Calculated properties

formula	case	theory	remark	thermodynamic charge-state transition energy (+1/0) measured from the valence band top of amorphous SiO₂ [eV]	thermodynamic transition level (+1/0), energy below the conduction band minimum of amorphous SiO₂ [eV]	defect level (0/-1) above EV of 4H-SiC [eV]	EC − E(0/-1) for 4H-SiC [eV]	thermodynamic charge-state transition energy (0/-1) measured from the valence band top of amorphous SiO₂ [eV]	thermodynamic transition level (0/-1), energy below the conduction band minimum of amorphous SiO₂ [eV]
C_i near the SiO₂/4H-SiC(0001) and (000-1) interfaces (structure model 3)	5.4 Å into the 4H-SiC from interface 2, the C face, (000-1), of 4H-SiC against SiO2, bonded to 1 C + 2 Si at charge +2, bonded to 4 Si at charge -2	DFT-HSE06	one site in one model; this method missed its lab check	4.24	3.23	2.67	0.47	5.38	2.09